Crystal & Symmetry & Functional & a-axis length [Å] & Cell parameter along the c axis [Å] & expt. \\
\hline
Tl$_3$AsSe$_3$ & R3m, #160 & vdW-DF2 & 10.595 & 7.489 & a = 9.8, c = 7.08 Å \\